Simulation summary

chlorine-functionalized SiO2(101) in the α-cristobalite phase with 4.9 Cl per nm², reaction Cl* + aniline → NHPh* + HCl, surface cell area 1.63 nm², p = 10 Pa by transition-state theory on r2SCAN+rVV10 (remark: this method missed its lab check on sticking probabilities) -> Arrhenius activation energy of the reaction from the adsorbed state (250 °C) 1.06 eV, log10 of the prefactor of the reaction from the adsorbed state in s⁻¹ (250 °C) 10.9, log10 of the rate constant of the reaction from the adsorbed state in s⁻¹ (250 °C) 0.6, log10 of the reverse rate constant in s⁻¹ (250 °C) 2.2, log10 of the reaction probability per collision (250 °C) -12.7